formula, space group, system, method, work function [eV]
O4PdW, "Cmmm, No. 65", "nanosheet, 1 layer", rev-vdW-DF2, 6.70